PBEsol gives Bi2GaAlO6 (space group P-6m2) a lattice constant a of 3.542 Å, a lattice constant c of 12.08 Å, a density of 7.728 g/cm³ and a mean distance to the nearest neighbour of 1.992 Å.